With DFT-LDA, we obtain for a C atom occupying a N lattice site (CN) (next to 3 In and 3 Sc) in rhombohedral ordered Sc0.75In0.25N (R-3m) (with 25% carbon) (remark: doubtful) a net spin moment of the cell of 0.173 μB and a largest spin moment on one atom of 0.071 μB.

Calculations on an I atom occupying a S lattice site (IS) (site 1 of 5) in rhombohedral ordered Mg0.8Cd0.2S (R3m) (with 6.67% iodine) with DFT (PBE) (remark: doubtful: the moment doesn't fit the electron count, so bands are partly filled on this k-mesh) yield a net spin moment of the cell of 0.556 μB and a largest spin moment on one atom of 0.030 μB.

Calculations on a Ba atom occupying a Cs lattice site (BaCs) in B2 cesium chloride (with 25% barium) with r2SCAN meta-GGA yield a net spin moment of the cell of 0.909 μB and a largest spin moment on one atom of 0.320 μB.

With HSEsol, we obtain for a neutral Li interstitial (Li_{i}) in tetragonal YPaO4 (I41/amd) (supercell size: 24 atoms) (remark: doubtful) a net spin moment of the cell of 0.000 μB and a largest spin moment on one atom of 0.000 μB.